1. ZrGe$_2$O$_6$ (space group P4$_2$/mnm), temperature: 600: Boltzmann equation in r2SCAN mean lattice thermal conductivity in r2SCAN at 600 K 5.04 W/(m K), lattice thermal conductivity in its worst direction at 600 K by the Boltzmann equation in r2SCAN 4.65 W/(m K), ratio of the best direction's lattice thermal conductivity to the worst's at 600 K by the Boltzmann equation in r2SCAN 1.25, mean width of the phonons, as a share of their frequency, at 600 K by the Boltzmann equation in r2SCAN 5.13 %, share of the lattice thermal conductivity that is tunnelling between modes at 600 K by the Boltzmann equation in r2SCAN 21.13 %